Relaxed structures from a DFT study of F on O's site next to F on O's site in Y2O3 (Ia-3)

They can include metastable forms, forms that only their symmetry keeps from distorting, and reference structures, such as a clean host or a free molecule. Many lattices were held, and may come from another functional. Learned potentials proposed many of the starting structures, and made any amorphous part.

A supercell with the defect (2 F, 94 O and 64 Y atoms, charge -1, net moment 1 μB), relaxed in HSE06:
160
Lattice="0 -10.6089 -10.6089 -10.6089 10.6089 0 10.6089 0 -10.6089" pbc="T T T"
O 6.781 -6.676 -20.156
O 9.452 -9.072 -19.819
O 1.425 -1.161 -19.711
Y 7.615 -5.303 -18.551
Y -2.329 0.001 -18.548
Y 0.076 2.593 -18.261
Y 5.29 -2.641 -18.222
O 9.233 -6.362 -17.422
O 3.929 -4.267 -17.398
O 6.344 -6.799 -17.294
O 1.065 -3.799 -17.3
O -1.052 -1.499 -17.281
O 1.387 0.999 -17.301
O 6.789 -3.931 -16.964
O 3.781 -1.382 -16.988
O -1.478 1.368 -16.959
Y 5.247 -0.004 -15.953
Y 7.974 -7.617 -15.932
Y 0.006 -5.265 -15.933
Y 5.307 -5.303 -15.908
Y 2.658 -2.989 -15.916
Y -2.654 -2.3 -15.91
Y -5.296 0.001 -15.914
Y -0.007 -0.007 -15.894
Y 2.637 2.296 -15.901
Y -0.004 5.274 -15.937
O 3.825 -6.678 -14.865
O 9.109 -3.975 -14.896
O -1.491 -3.886 -14.873
O -3.799 1.377 -14.882
O 1.488 -1.386 -14.85
O 4.271 -3.81 -14.529
O -4.264 -1.487 -14.536
O 6.336 -1.468 -14.544
O 1.029 1.487 -14.504
O -1.043 3.796 -14.537
O 3.972 -9.567 -14.427
O 6.687 -6.356 -14.429
O 1.392 -4.249 -14.42
O -1.386 -1.049 -14.406
O 3.883 1.039 -14.422
Y 5.314 -7.95 -13.599
Y 0.004 -2.652 -13.606
Y 7.583 0.008 -13.38
Y -2.292 -5.286 -13.273
Y -2.995 0.005 -13.265
Y 2.291 0 -13.255
Y -2.312 5.289 -13.265
Y 3 -5.316 -13.248
Y 0.01 -7.932 -13.005
Y -5.299 -2.651 -12.918
Y 5.308 -2.651 -12.908
Y -0.002 2.651 -12.906
O 1.367 -6.363 -12.109
O -3.921 -4.261 -12.094
O 6.681 -4.255 -12.098
O -6.68 -1.055 -12.09
O 3.926 -1.039 -12.096
O -1.376 1.04 -12.099
O 1.386 4.259 -12.107
O 4.253 -6.803 -11.981
O -1.052 -3.817 -11.99
O 1.043 -1.495 -11.98
O -4.234 1.496 -11.999
O 6.409 1.495 -12.017
O 4.261 3.807 -11.985
O -1.072 6.768 -12.014
O 1.433 -9.254 -11.733
O -1.495 -6.749 -11.684
O -3.796 -1.387 -11.668
O 6.802 -1.36 -11.675
O -1.484 3.923 -11.654
O 3.814 -3.92 -11.65
O 1.488 1.379 -11.643
Y -0.002 -5.298 -10.615
Y 5.297 -5.313 -10.608
Y -2.655 -3.001 -10.605
Y -7.885 -2.385 -10.556
Y 2.651 -2.298 -10.605
Y -5.277 0.002 -10.61
Y -0.002 0 -10.607
Y 5.306 -0.001 -10.619
Y -2.64 2.307 -10.609
Y 2.647 3.001 -10.611
Y 0.014 5.322 -10.625
Y -2.629 7.645 -10.621
Y 2.587 -7.662 -10.541
Y 7.891 2.355 -10.547
Y -10.448 0.107 -10.358
O 1.479 -3.899 -9.572
O -1.486 -1.385 -9.562
O -6.692 1.4 -9.621
O 3.802 1.379 -9.566
O -3.809 3.931 -9.564
O 1.515 6.647 -9.552
O -1.47 9.262 -9.513
O -1.027 1.49 -9.25
O 1.008 -6.697 -9.225
O -4.266 -3.815 -9.23
O -6.315 -1.457 -9.229
O 4.263 -1.482 -9.228
O 1.045 3.813 -9.238
O -4.251 6.807 -9.232
O -1.387 -4.252 -9.118
O 1.379 -1.04 -9.114
O -3.895 1.052 -9.123
O 6.643 1.051 -9.112
O -6.697 4.257 -9.11
O 3.925 4.257 -9.118
O -1.376 6.349 -9.134
Y -0.005 -2.637 -8.29
Y -5.284 2.659 -8.305
Y 5.278 2.653 -8.291
Y -0.004 7.937 -8.3
Y 2.298 -5.29 -7.961
Y -2.302 0 -7.958
Y -7.648 0.083 -8.02
Y 2.312 5.296 -7.951
Y 2.981 -0.001 -7.943
Y -2.993 5.297 -7.948
Y 0.001 2.651 -7.618
Y -5.307 7.951 -7.609
O -3.932 -1.054 -6.8
O 1.362 1.044 -6.768
O -1.372 4.261 -6.784
O -6.686 6.356 -6.785
O -3.936 9.56 -6.796
O 1.042 -3.811 -6.686
O -1.045 -1.467 -6.655
O -6.378 1.51 -6.71
O 4.263 1.48 -6.693
O -4.237 3.811 -6.672
O -1.506 1.397 -6.432
O -9.105 3.91 -6.366
O 1.497 3.931 -6.356
O 3.805 -1.377 -6.341
O -3.815 6.686 -6.348
Y -2.651 -2.327 -5.317
Y 2.674 2.319 -5.323
Y -5.293 5.29 -5.31
Y -7.972 7.619 -5.294
Y -0.094 0.094 -5.192
Y -2.596 2.954 -5.234
O -3.974 1.386 -4.333
O -6.791 3.929 -4.255
O 1.454 -1.364 -4.21
O 1.175 1.536 -3.931
O -0.975 3.972 -3.918
O -6.349 6.797 -3.925
O -1.418 -1.177 -3.785
O -3.905 4.248 -3.802
O -9.231 6.324 -3.847
F -1.464 1.444 -3.722
Y -0.015 -2.703 -3.008
Y -5.323 2.648 -3.02
Y 2.354 0.019 -2.674
Y -7.612 5.315 -2.656
F -1.394 0.952 -1.281
O -6.76 6.665 -1.042
Y -5.302 5.303 -0.004
